gaseous Ru(OAc)3⁻, singlet, anion of: tris(acetato)ruthenium | B2GP-PLYP-D3(BJ)//ωB97X-D3(BJ) | electronic energy of the triplet relative to the singlet: 0.26 eV